DFT results

With DFT (PBEsol), we obtain for NbTaMn4O9 in #158 a formation energy of -2.04 eV per atom.

With DFT (r2SCAN), we obtain for ZrSrSb2 in #166 a volume of 30.5 Å³ per atom.

With SCAN+rVV10, we obtain for Ni3Fe4 in #139 a density of states within about 0.2 eV of the Fermi level of 0.728 states/eV per atom, a spin polarisation near the Fermi level of -63.77 % and a largest spin moment on one atom of 2.848 μB.

Calculations on Sc4N2Te3 in #62 ([100] axis strained uniaxially by -1.5%) with r2SCANh yield a calculated smallest direct gap of 1.902 eV.

Calculations on ZnFeMnMo in #216 with PET-OMat-S (machine-learned potential) yield a shear modulus (Hill average) of 81.17 GPa, a Young's modulus (Hill average) of 214.9 GPa, an elastic constant C11 of 265.4 GPa, an elastic constant C12 of 172.7 GPa, an elastic constant C44 of 118.1 GPa and a Poisson's ratio (Hill average) of 0.324.

With DFT (PBEsol), we obtain for AuNi3 in #221 an elastic constant C12 of 176.8 GPa, an elastic constant C44 of 110.8 GPa, a largest spin moment on one atom of 0.529 μB, a Poisson's ratio (Hill average) of 0.331, a longitudinal speed of sound in a polycrystal of 4.959 km/s and a transverse speed of sound in a polycrystal of 2.493 km/s.

Calculations on In5PtHf in #123 with DFT (PBEsol) yield a density of states within about 0.2 eV of the Fermi level of 0.426 states/eV per atom, a shear modulus (Hill average) of 25.11 GPa, a Young's modulus (Hill average) of 69.01 GPa, an elastic constant C11 of 132.2 GPa, an elastic constant C12 of 62.78 GPa and an elastic constant C13 of 75.28 GPa.

Calculations on bcc chromium metal ((001) in-plane biaxial strain of +1%, no out-of-plane cell relaxation) with DFT (PBEsol) (remark: doubtful: two programs disagree under PBEsol) yield an extinction coefficient at 589 nm of 4.162 and an extinction coefficient at 193 nm of 1.606.

With vdW-DF3-opt2, we obtain for Rb2PbBr2I2 in I4/mmm an elastic constant C13 of 6.01 GPa, an elastic constant C33 of 27.98 GPa, an elastic constant C44 of 1.82 GPa, a Poisson's ratio (Hill average) of 0.344, a longitudinal speed of sound in a polycrystal of 2.318 km/s and a transverse speed of sound in a polycrystal of 1.129 km/s.

Calculations on Li6W in #225 with DFT (PBEsol) (remark: doubtful: a missing or small moment may come from starting with too little spin, or none) yield a bulk modulus of 25 GPa.

Calculations on ZnMnPbF6 in #149 with LDA+U yield a calculated band gap of 3.04 eV.

Calculations on CuPt2Ta in #123 with mBEEF yield a volume of 14.4 Å³ per atom.

With TASK, we obtain for boron monoselenide in #166 (pressure: 4 GPa) an electron effective mass of 0.34 electron masses.

With SevenNet-0 (machine-learned potential), we obtain for PbSiOSe2 in #19 a bulk modulus of 25 GPa.

Calculations on Pd2Ru3Ta3 in #47 (biaxial ε∥ = -0.75%, (100) plane) with WC yield a density of states within about 0.2 eV of the Fermi level of 0.743 states/eV per atom.

With DFT (PBEsol), we obtain for CdZn3SnO6 in R3m a lowest optical phonon at the zone centre (negative if imaginary) of 43.21 cm⁻¹.